Calculated properties

| Compound | Symmetry | Case | Theory | Computed E$_{g}$ [eV] |
|---|---|---|---|---|
| Al2BAs3 | P3m1 | at 4.5 GPa | HSE06 | 1.40 |